{"formula": "YRh5", "sg": "P6/mmm", "xc": "LDA", "D(E) averaged from about 0.4 eV below to about 0.4 eV above E_F [states/eV per atom]": 1.232}